DFT results

The (11-20) surface of RuIrNi2Al4 in R-3m (6.2 Å film) was studied in DFT (PBEsol), where its density of electronic states g(E) within roughly 0.2 eV on either side of the Fermi level equals 0.441 states/eV per atom.
Within HSEsol, a 2D slab of Hf₂ZrS₄Se₂ in C2 (3 layers) is found to have a theoretical band gap of 1.6 eV.